{"formula": "spinel magnesium orthosilicate", "case": "O vacancy", "xc": "HSE", "(+/2+) double donor level above the valence band [eV]": 3.10, "(+/2+) double donor level below the conduction band [eV]": 3.88, "(0/+) donor level above the valence band [eV]": 3.46, "(0/+) donor level below the conduction band [eV]": 3.52, "(-/0) acceptor level above the valence band [eV]": 6.76, "(-/0) acceptor level below the conduction band [eV]": 0.22}
{"formula": "Rb2LiDyBr6", "sg": "Fm-3m", "case": "(110) surface, ending in half a plane of Br over Rb2LiDyBr2, from the bulk band edges", "xc": "HSE", "remark": "4f levels left out", "E_vac − E_CBM [eV]": 2.39}
{"formula": "C12H9Ag3As2N2O12", "sg": "#2", "xc": "r2SCAN+rVV10", "E above hull [meV/atom]": 417, "E_coh [eV atom⁻¹]": 4.69, "crystallographic density D_x [g/cm³]": 3.16}
{"formula": "Ba3Sb4", "sg": "#43", "case": "(1 3 0) facet, terminated by a half layer of Sb, with a half layer of Sb, 2.5 Ba (out of 3 Ba) and Sb beneath, from the bulk band edges", "xc": "HSE", "E_vac − E_VBM [eV]": 3.53}
{"formula": "ordered AgAlSe1.5S0.5", "sg": "#5", "case": "(2 0 -1) facet, Ag-terminated, with S beneath and, on the other side, Se-terminated, with Al beneath", "xc": "r²SCAN", "surface energy averaged over both terminations [J m⁻²]": 0.46, "average tensile surface stress (τ_11 + τ_22)/2 [N/m]": -0.1}
{"formula": "NdNi2Si2", "sg": "#139", "case": "(1 0 1) facet, Si-terminated, with Ni beneath", "xc": "r²SCAN", "work function [eV]": 4.75}
{"formula": "sapphire (aluminum oxide)", "case": "Ge-Ge pair (Ge_Al–Ge_Al)", "xc": "r²SCAN", "(0/2+) transition level above the valence band [eV]": 4.26, "(2-/0) transition level above the valence band [eV]": 5.27}
{"formula": "La3Cu4P4O2", "sg": "I4/mmm", "case": "(101) surface, ending in half a plane of La over Cu", "xc": "r²SCAN", "tensile surface stress τ averaged over in-plane directions [N/m]": 0.6}
{"formula": "GaAl2N3", "sg": "#9", "case": "Mg-on-Ga substitution", "xc": "r2SCAN with HSE06 band edges", "remark": "further charges may be stable", "number of singly occupied orbitals in the 0 charge state": 1, "number of singly occupied orbitals in the -1 charge state": 0.00}
{"formula": "polar orthorhombic hafnia", "sg": "#29", "case": "Sc-Sr pair (Sc_Hf–Sr_Hf)", "xc": "HSE", "remark": "shallow levels aren't counted", "lowest stable charge state [e]": -3}
{"formula": "β-gallium(III) oxide", "sg": "#12", "case": "C-Fe pair (C_O–Fe_Ga)", "xc": "HSE", "(2-/-) double acceptor level above the valence band [eV]": 4.15, "(2-/-) double acceptor level below the conduction band [eV]": 0.03}
{"formula": "Mg2SnS4", "sg": "#62", "case": "Sn antisite on the S site, site 8d at 0.17 0.5 0.24", "xc": "DD-RSH-CAM", "(0/+) donor level above the valence band [eV]": 2.50, "(0/+) donor level below the conduction band [eV]": 1.38}